DFT results

ordered In₀.₆Ga₀.₄As₀.₄Sb₀.₆ (R3m) by PET-MAD-S 1.6+D3(BJ) (machine-learned potential) → incompressibility 51 GPa